First-principles data

Within r²SCAN, Pt5Al(100) [C2/m] (17.2 Å film) is found to have a mean distance to the closest neighbouring atom of 2.649 Å, a distance between the top and bottom atomic planes of the slab of 15.04 Å and a minimum atomic pair distance r_min of 2.593 Å.